Computed values

A (001)-oriented surface of HoPt in Pnma was studied in r²SCAN, where its E_surf equals 1.3 J/m^2. Within a fit to the RPA's screening (on r²SCAN's bands), BaSrCaH₂S₂ in I4mm is found to have an inverse screening length μ of 1.22 Å⁻¹. Within HSE, Sr₇Ag₂₄BeF₄₈ in P1 is found to have a calculated minimum vertical gap between the valence and conduction bands of 0.60 eV. Within GGA-PBEsol, the (001) surface of La2NiBi in Pnma (no spin) is found to have a work function φ of 2.9 eV. Li4Ag5CuCd4In10S24 in P-4 was studied in r²SCAN+rVV10, where its atomic volume equals 24 Å³ per atom. Mn4SiB4 in Immm (element: Si) was studied in r²SCAN, where its E_surf for the lowest-energy termination of the most easily formed face equals 1.56 J/m^2, its WF of the most easily formed facet in its most stable termination equals 5.00 eV and its Si fraction of the lowest-energy surface in top view equals 87 %. Ca₂MgHg₃O₆ in P6₃/mcm was studied in r²SCAN, where its modulus of rigidity equals 20 GPa and its modulus of elasticity in tension equals 56 GPa. Hf₉GaGe₄ in I4/mcm was studied in r²SCAN, where its calculated E_gap equals 0.0 eV. Within HSE, Mg2Sn2AsP3 in C2 is found to have a calculated E_gap of 1.9 eV. Fe4Ga4B in P4/mcc was studied in r²SCAN, where its modulus of rigidity equals 37 GPa and its modulus of elasticity in tension equals 97 GPa. Within the study of a defect (r²SCAN+rVV10, against HSE06's band edges, with one trapped carrier's self-interaction removed), sulfur incorporated on the chlorine sublattice in Si₂AsPCl₂ in P2₁ is found to have a mid-gap defect formation energy in the most favourable chemical-potential limit of 1.32 eV. Within r²SCAN+rVV10, a (101)-oriented surface of cesium uranate (Cs₂UO₄) in Pbam is found to have an E_surf of 0.6 J/m^2. Within r²SCAN, Li2Ca9PbNi4Si8O32 in P1 (element: O) is found to have an O vacancy formation energy E_vac at the surface of 2.33 eV. A (83̄5̄2)-oriented surface of MgTi₆Ru₇ in R3̄ was studied in r²SCAN, where its work function φ equals 3.9 eV. Within r²SCAN, LiY₂SbO₆ in P2₁/c is found to have an atomic volume of 12 Å³ per atom. Pt₃Sc₄GeO₁₄ in R3̄m was studied in r²SCAN, where its total magnetic moment per atom equals 0.0 Bohr magnetons per atom.